Computed values

* Ga$_2$CO (R3m, #160): r2SCAN (remark: doubtful: it includes the strain energy of another functional's geometry) E$_f$ -0.6 eV atom⁻¹
* Bi$_3$Sn$_3$Th$_2$ (R$\bar{3}$m, #166), 2 + 2 superlattice: r2SCAN mean density of states in a window of roughly ±0.4 eV centred on E$_F$ 0.559 states/eV per atom
* Bi$_2$O$_2$Te (I4/mmm, #139): PBEsol mean density of states in a window of roughly ±0.4 eV centred on E$_F$ 0.068 states/eV per atom
* Ga$_2$In$_2$Sb$_3$P (Cmm2, #35), 1 + 1 superlattice: PET-OMAD-S (machine-learned potential) bulk modulus B 50 GPa
* SnAlNi$_2$Cu$_3$Ag (Pmm2, #25), 2 + 2 superlattice: PBEsol calculated bandgap 0.0 eV
* SnGeSeS (Cm, #8), 4 + 4 superlattice: PET-OMAD-S (machine-learned potential) E$_f$ -0.3 eV atom⁻¹
* Ni$_2$Pd$_2$Co (R3m, #160): PBEsol calculated density 10.53 g/cm³, mean nearest-neighbour distance 2.526 Å, a 2.612 Å, cell length c 31.18 Å, mean bond length at the Pd site for 12-fold coordination 2.610 Å
* InGaSSe, sheet, two layers, parallel, S over Se: LDA (remark: doubtful) VBM depth below vacuum 5.6 eV